Computed values

InTiHf3 (Imm2, No. 44), uniaxial strain ∥ [100]: +3%, transverse dimensions constant; PBEsol; frequency of the lowest Γ-point optical mode (negative values denote imaginary frequencies): 49.77 cm⁻¹